{"formula": "W₃Mo₂", "sg": "I4/mmm", "xc": "GGA-PBE", "density of states within about 0.2 eV of the Fermi energy [states/eV per atom]": 0.520}
{"formula": "Cd3In", "sg": "I4/mmm", "case": "at 8 GPa", "xc": "GGA-PBE", "density of states within about 0.2 eV of the Fermi energy [states/eV per atom]": 0.316, "avg. Fermi velocity v_F [10⁵ m/s]": 14.47}